Calculated properties

Calculations on LaEuFe2O6 [Pmn21] with r²SCAN+U yield a formation energy per atom of -2.7 eV/atom. Calculations on W2Ba3O6N2 [R-3m] with DFT (r2SCAN) yield a formation energy per atom of -2.4 eV/atom. With r²SCAN+U, we obtain for MnAgKCl6 [I-4] a formation energy per atom of -1.2 eV/atom. Calculations on MgCrO2 [P2/c] with r²SCAN+U yield a formation energy per atom of -2.4 eV/atom.